Computed values

- AuCuI4RbTl [C2], +1% strain along [100], no Poisson relaxation: PBEsol+D3(BJ) computed band gap 2.5 eV
- Al2O3 [Cmc2_1], under biaxial strain of +3% in the (001) plane, other dimensions fixed: HSE06 computed band gap 5.6 eV [experiment: unstrained Al2O3 (phase not stated): band gap 8.8 eV (approximate)]
- CaAl2Si2O8 [P-3]: PBEsol computed band gap 4.9 eV
- AsIn3P2 [P-3m1], under uniaxial strain of -0.5% in the [0001] direction: PBEsol computed band gap 0.0 eV
- Se4Te2W3 [P-3m1]: N12-SX computed band gap 0.0 eV
- Nb [Fddd], (010) in-plane biaxial strain of +0.75%: HSE06 computed band gap 0.0 eV [experiment: unstrained Nb (phase not stated): band gap 0 eV (a metal, no gap)]
- CoMo4Nb [Cmmm]: PBEsol computed band gap 0.0 eV
- NbPt2S6 [C2/m]: HSE06 computed band gap 0.0 eV
- HfMoN2 [P-6]: HSE06 computed band gap 0.0 eV
- BeCu2SiTe4 [I-42m]: mBEEF computed band gap 0.4 eV
- rutile-type O2Zr: DD-r2SCANH computed band gap 6.0 eV [experiment: O2Zr (monoclinic, P21/c): band gap 5.83 eV (direct)]
- Ge2Pb3Se2Te3 [R3m], keeping the Pb3Sn2Se2Te3 lattice: PBEsol computed band gap 0.6 eV
- Br2Ca4NP [P2/m]: HSE06 computed band gap 2.2 eV
- ReAlPb [I4mm]: PBEsol computed band gap 0.0 eV
- AuIn3O6 [P-1]: SOGGA11 computed band gap 1.6 eV
- BaPtSiSr [R3m], keeping the BaSrPtGe lattice: PBEsol computed band gap 0.0 eV
- V2ZnZr3 [P4/mmm], keeping the Zr3Ti2Zn lattice: HSE06 computed band gap 0.0 eV
- Cs2AgI [P4/mmm]: HSE06 computed band gap 1.1 eV
- MoIrPt8 [P4/m]: r²SCAN computed band gap 0.0 eV
- AlHNaP [P6_3mc], pressure: 7.5 GPa: HSE06 computed band gap 2.9 eV
- Cd5MgTe6 [C222], under +3% shear between [010] and [001]: mTASK computed band gap 2.4 eV
- Hg3MgSeTe3 [R3m], (0001) in-plane biaxial strain of -0.8%: HISS computed band gap 0.5 eV
- Ag4CuAl5 [P4/mmm]: HSE06 computed band gap 0.0 eV
- PNO [P32]: DSH computed band gap 8.9 eV
- CIn2OTi4 [P-3m1]: r²SCAN computed band gap 0.0 eV
- CaCo2Si2 [I4/mmm]: PBEsol+SOC computed band gap 0.0 eV
- Hg4MgSe4Te [I-4m2]: HISS computed band gap 0.6 eV
- 3R-AgInO2, -3% strain along [11-20], no Poisson relaxation: DSH computed band gap 2.3 eV [experiment: unstrained AgInO2 (α, delafossite, R-3m): band gap 1.92 eV]
- CoPt4Ni [P4/mmm], +2.25% uniaxial strain along [100], other dimensions held: HSE06 computed band gap 0.0 eV
- Zr6CN5 [R32]: AM05 computed band gap 0.0 eV
- BiGaSeTe [Cm]: HSE06 computed band gap 0.5 eV
- Kr [P6_3/mmc]: HSE06+D3 computed band gap 8.6 eV [experiment: Kr (solid): band gap 11.6 eV (ionization to conduction band bottom)]